DFT results

Lu<sub>3</sub>Ca<sub>3</sub>As<sub>2</sub>PS<sub>3</sub> (Cm, #8) by DFT-r2SCAN (remark: doubtful) -> electron band mass 0.29 m₀
ordered Si<sub>2.5</sub>Ge<sub>1.5</sub>C (R3m, #160), under +4.5% shear between [11-20] and [1-100] by DFT-PBEsol -> density of states N(E) averaged over approximately E<sub>F</sub> ± 0.2 eV 0.167 states/eV per atom, strain energy E<sub>s</sub> 4.651 meV/atom, shear stress σ<sub>s</sub> 2.088 GPa
SnHg2Zn2S5 (C2221) by DFT-PBEsol -> cell volume per atom 24 Å^3/atom
TiInCu<sub>2</sub>LiSe<sub>4</sub> (P-42m, #111) by PET-OMat-S (machine-learned potential) -> cell volume per atom 26 Å^3/atom